surface dissociation step AlHF* + * → AlH* + F* on Al/Rh-terminated RhAl(110) by optB88-vdW//rev-vdW-DF2 (remark: this method puts whole depositions too far uphill; a bond is so stretched that an adsorbate may be little more than its pieces) -> reaction energy E_rxn, non-interacting separate adsorbates 1.18 eV